Simulation summary

## adsorbate-free Si(100) reconstructed p(2×2) with buckled dimers, reaction SiMe3(NMe2) → SiMe3* + NMe2* (dissociative adsorption), in-plane supercell area 1.18 nm²
rev-vdW-DF2//r2SCAN+rVV10 results
remark: not checked against measurements
adsorption energy before reaction (negative if bound): -1.54 eV
reaction energy (from the separated reactants to the product): -2.34 eV

## hydrogen-passivated Ge(100)-2×1 surface with one hydrogen atom on each dimer atom, etch step (*Ge)2(*GeH)GeF + HF(g) → (*Ge)2GeF2 + *GeH2 (HF breaking the Ge-Ge dimer bond), A$_{cell}$ = 1.28 nm²
HSE06-D3(BJ)//r2SCAN+rVV10 results
remark: not checked against measurements
adsorption energy before reaction (negative if bound): -0.42 eV
reaction energy (from the separated reactants to the product): -0.50 eV

## Si$_{0.5}$Ge$_{0.5}$(100) (2×1) reconstruction with one Cl on each atom of the dimers, etch step (*Si)SiCl3 + HCl(g) → *SiH + SiCl4(g) (HCl breaking the last Si-Si back bond; once the site has reacted with 2 Cl2), 1.22 nm² slab cell
rev-vdW-DF2//r2SCAN+rVV10 results
remark: not checked against measurements; includes the strain of a crowded layer; one random arrangement of the alloy
adsorption energy before reaction (negative if bound): -0.20 eV

## hydroxylated monoclinic HfO2(-111), with 2.3 terminal OH and 2.3 bridging OH per nm², reaction O-H* + SiH3(NSi2H6) → O-SiH3* + disilazane (first ligand exchange), 1.31 nm² cell
rev-vdW-DF2//r2SCAN+rVV10 results
remark: not checked against measurements; a more strongly bound state lies off this path
adsorption energy before reaction (negative if bound): -0.80 eV

## hydroxylated bixbyite In$_{2}$O$_{3}$(111) with 3.4 bridging OH/nm², reaction O-H* + ZnMe2 → O-ZnMe* + CH4 (first ligand exchange), in-plane supercell area 1.78 nm²
rev-vdW-DF2//r2SCAN+rVV10 results
remark: not checked against measurements
adsorption energy before reaction (negative if bound): -0.71 eV
reaction energy (from the separated reactants to the separated products): -0.63 eV
reaction energy (from the separated reactants to the separated products, at the best site found): -1.26 eV
reaction energy (from the separated reactants to the adsorbed products, before desorption): -0.82 eV
desorption energy of the gaseous product: 0.19 eV

## amorphous Si3N4 with 4.3 NH2 and 4.3 NH per nm², etch step (*N)2(*NH)Si(NH2) + H2O(g) → (*N)2Si(NH2)(OH) + *NH2 (H2O breaking the Si-N back bond (to *NH)), at the Si that starts bonded to N at 1.71, N at 1.71, N at 1.81 and N at 1.85 Å, whose 1.71 Å bond breaks, 1.16 nm² cell
rev-vdW-DF2//r2SCAN+rVV10 results
remark: not checked against measurements; one patch of a glass that a learned potential made; one site of one small amorphous model; the surface is metastable, as it has a lower form
adsorption energy before reaction (negative if bound): -0.67 eV
reaction energy (from the separated reactants to the product, at the best site found): 1.74 eV

## amorphous SiO$_{2}$ surface with a coverage of 4.1 OH/nm², etch step (*O)Si(OH)3 + H2O(g) → *OH + Si(OH)4(g) (H2O breaking the last Si-O back bond, with a neighbouring group of the surface as the proton's relay; once the site has reacted with 2 H2O), scission of the 1.63 Å bond at the Si with starting Si-O bonds of 1.61, 1.61, 1.63 and 1.65 Å, in-plane cell area 1.45 nm²
HSE06-D3(BJ)//r2SCAN+rVV10 results
remark: not checked against measurements; one patch of a glass that a learned potential made; one site of one small amorphous model; the surface is metastable, as it has a lower form
adsorption energy before reaction (negative if bound): -0.69 eV
reaction energy (from the separated reactants to the separated products): 0.87 eV
reaction energy (from the separated reactants to the separated products, at the best site found): 0.73 eV
reaction energy (from the separated reactants to the adsorbed products, before desorption): -0.23 eV
desorption energy of the gaseous product: 1.10 eV

## vicinal 4H-SiC(0001) surface with bilayer steps and H termination, reaction Al(CH3)3(g) + H* → Al(CH3)2* + CH4(g) (exchange with a surface group; the two bonds swap partners) at a surface C atom at a step's edge, in-plane supercell area 2.62 nm²
rev-vdW-DF2//r2SCAN+rVV10 results
remark: not checked against measurements
adsorption energy before reaction (negative if bound): -0.46 eV
reaction energy (from the separated reactants to the separated products): -0.61 eV
reaction energy (from the separated reactants to the adsorbed products, before desorption): -0.73 eV
desorption energy of the gaseous product: 0.12 eV

## α-AlF3(01-12) at its sixfold site, ligand transfer F* + Hacac → acac* + HF, which hands acac to a top Al atom (originally bonded to 6 F), 1.92 nm² cell
RPBE//r2SCAN+rVV10 results
remark: not checked against measurements
adsorption energy before reaction (negative if bound): -0.99 eV
reaction energy (from the separated reactants to the adsorbed products, before desorption): -0.63 eV
reaction energy (from the separated reactants to the separated products, in the surface's lowest form found): -0.24 eV

## amorphous InGaZnO$_{4}$ with a surface OH concentration of 6.9 per nm², reaction O-SnMe(NMe2)2* + H2O → O-SnMe(NMe2)(OH)* + HNMe2 (co-reactant's ligand exchange; following O-H* + SnMe(NMe2)3 → O-SnMe(NMe2)2* + HNMe2; the grafted Sn is bonded to two O of the surface), in-plane supercell area 1.16 nm²
rev-vdW-DF2//r2SCAN+rVV10 results
remark: not checked against measurements; one patch of a glass that a learned potential made
adsorption energy before reaction (negative if bound): -0.86 eV
reaction energy (from the separated reactants to the separated products): -0.31 eV
reaction energy (from the separated reactants to the separated products, at the best site found): -0.35 eV
reaction energy (from the separated reactants to the adsorbed products, before desorption): -0.81 eV
desorption energy of the gaseous product: 0.50 eV

## glassy AlOF, ligand transfer F* + Hacac → acac* + HF, which hands acac to a top Al atom (originally bonded to 4 F and 2 O), 1.39 nm² slab cell
ωB97M-V//r2SCAN+rVV10 results
remark: not checked against measurements; one site of one small amorphous model; the starting site has a lower form
adsorption energy before reaction (negative if bound): -1.44 eV
reaction energy (from the separated reactants to the separated products, in the surface's lowest form found): -0.78 eV